Computed values

## a-HfO2 (6.7 OH/nm²), reaction O-H* + HfCp(OMe)3 → O-Hf(OMe)3* + CpH (HfCp(OMe)3 = (cyclopentadienyl)trimethoxohafnium) at a full inhibitor layer of (dimethylamino)trimethylsilane (bound by SiMe3(NMe2) + H* → SiC3H9* + C2H7N; 2.5 per nm²), less one molecule per cell,, A = 1.19 nm² per cell
r2SCAN+rVV10 results
remark: one patch of a glass that a learned potential made
Bader partial charge on the reacting O atom in the transition-state structure: -1.29 e
Bader partial charge on the reacting H atom in the transition-state structure: 0.44 e
Bader partial charge on the reacting Hf atom in the transition-state structure: 2.69 e
Bader partial charge on the reacting C atom in the transition-state structure: -0.20 e

## bare tungsten(110), reaction [C6H5N]H* + Mo(NtBu)2(NMe2)2 → [C6H5N]Mo(NtBu)2(NMe2)* + HNMe2 (Mo(NtBu)2(NMe2)2 = bis(tert-butylimido)bis(dimethylamido)molybdenum) at a full inhibitor layer of aniline (bound by aniline → C6H6N* + ½ H2; 2.7 per nm²), supercell area 1.48 nm², p_gas = 10 Pa
transition-state theory on rev-vdW-DF2//r2SCAN+rVV10 results
remark: not checked against measurements; from a constrained structure, not a true saddle; with estimated vibrations
base-10 logarithm of the per-site net rate in s⁻¹ at 150 °C, assuming no competing reactions: -11.1
base-10 logarithm of the per-site net rate in s⁻¹ at 250 °C, assuming no competing reactions: -10.3
base-10 logarithm of the per-site net rate in s⁻¹ at 350 °C, assuming no competing reactions: -9.6